Calculated properties

r2SCAN meta-GGA gives an O atom (bonded to 1 In and 2 Ga; 3.97 Å from the defect) at interstitial H (charge -1; as H on metal; nearest metals Ga at 1.6 Å, In at 2.5 Å, Ga at 2.7 Å, Ga at 2.8 Å and In at 3.5 Å) in In-Ga-O in the amorphous phase (In:Ga at. ratio 1:2) (remark: such values missed their lab check; a learned potential made the glass; usually not the lowest form at this charge; includes a lasting rearrangement of the glass) a nuclear quadrupole coupling constant C_Q of ¹⁷O of 3.00 MHz and an asymmetry parameter of the nuclear quadrupole interaction of 0.70.
LAK on r²SCAN geometries gives an O atom (bonded to 2 In and 2 Zn at 1.95 to 2.37 Å) in amorphous In-Ga-Zn oxide (In:Ga:Zn = 1:2:1) (defect-free, quenched sample 8) (remark: such values missed their lab check; a learned potential made the glass) a nuclear quadrupole coupling constant C_Q of ¹⁷O of 3.82 MHz.
LAK on r²SCAN geometries predicts that an O atom (bonded to 2 In and 2 Ga; 2.86 Å from the defect) at an O vacancy (charge 0; the missing O was bonded to 2 In and 1 Ga; nearest metals Ga at 1.6 Å, In at 2.0 Å, In at 2.6 Å, In at 3.1 Å and In at 3.4 Å) in In-Ga-O in the amorphous phase (In:Ga at. ratio 2:1) (remark: such values missed their lab check; a learned potential made the glass) has a nuclear quadrupole coupling constant C_Q of ¹⁷O of -3.29 MHz.
LAK on r²SCAN geometries gives an O atom (bonded to 3 In; 3.00 Å from the defect) (the higher in coupling of 2 such) at an O vacancy (charge +2; the missing O was bonded to 3 In and 1 Zn; nearest metals Zn at 2.0 Å, In at 2.4 Å, In at 2.5 Å, In at 2.6 Å and In at 3.3 Å) in In-Zn-O in the amorphous phase (In:Zn at. ratio 2:1) (remark: such values missed their lab check; a learned potential made the glass) a nuclear quadrupole coupling constant C_Q of ¹⁷O of 3.93 MHz.